DFT results

the reaction CH3NCH2* → CH2NCH2* + H* on Mo/N-terminated β-Mo2N(001) | rev-vdW-DF2 (remark: not checked against measurements; the program warned about an electronic state) | reaction energy (each species adsorbed separately) -0.16 eV
SiOₓ (amorphous, x = 1.5, cell formula Si<sub>44</sub>O<sub>66</sub>), reaction Si-O + H2O → Si-OH + H-O of one molecule with one Si-O bond, at one 1.65 Å bond picked for a low transition state, with the attacked Si bonded to 3 O and 1 Si, and the leaving O to 2 Si at an angle of 121° to the bond | r2SCAN on r2SCAN+rVV10 geometries (remark: the same calculation in r2SCAN+rVV10 missed its lab check on reaction energies; the glass is a bond-switching model) | reaction energy (from the free gas and the empty glass, negative if favourable) -0.03 eV